Calculations on Sc2TiIn3 (space group P4/mmm) with DFT-PBEsol (remark: doubtful: two programs disagree under PBEsol) yield a magnetic moment of 0.13 μB per atom.